electron-attachment-induced cleavage of vapor-phase NbOBr3 into neutral NbOBr2 and the atomic bromine anion; r²SCAN-D4//ωB97X-D3(BJ) (remark: not checked against measurements); thermochemical reaction threshold ΔE(0 K): 0.63 eV
the gas-phase dissociative ionization e⁻ + MoMe(CO) → MoMe⁺ + CO + 2 e⁻; PBE0-D3(BJ)//ωB97X-D3(BJ) (remark: not checked against measurements); thermochemical reaction threshold ΔE(0 K): 8.42 eV
the gas-phase dissociative ionization e⁻ + LaCl2I → LaClI + Cl⁺ + 2 e⁻; ωB97M-V//ωB97X-D3(BJ) (remark: not checked against measurements); thermochemical reaction threshold ΔE(0 K): 18.37 eV
gas-phase dissociative ionization e⁻ + AsH2Me → AsHMe⁺ + H + 2 e⁻; ωB97M-V//ωB97X-D3(BJ) (remark: not checked against measurements); thermochemical reaction threshold ΔE(0 K): 11.49 eV